Computed values

When the electron-induced heterolytic cleavage VBr2 → VBr⁺ + Br⁻ in the gas phase is calculated with CCSD(T)//ωB97X-D3(BJ) (remark: not checked against measurements), the reaction threshold energy from thermochemistry at 0 K is 8.36 eV.

We ran PBE0-D3(BJ)//ωB97X-D3(BJ) on the gas-phase dissociative electron attachment e⁻ + LuS → Lu + S⁻ (remark: not checked against measurements; includes a large, rough spin-orbit shift; an atom's spin-orbit lowering may be too small) and found that its reaction threshold energy from thermochemistry at 0 K is 3.19 eV.

We ran ωB97M-V//ωB97X-D3(BJ) on the gas-phase dissociative ionization e⁻ + InHCl2 → InCl2 + H⁺ + 2 e⁻ (remark: not checked against measurements) and found that its reaction threshold energy from thermochemistry at 0 K is 16.34 eV.

When the electron-induced heterolytic cleavage CH2OH → HOCH⁺ + H⁻ in the gas phase (parent molecule: hydroxymethyl radical) is calculated with B2GP-PLYP-D3(BJ)//ωB97X-D3(BJ) (remark: not checked against measurements), the reaction threshold energy from thermochemistry at 0 K is 11.74 eV.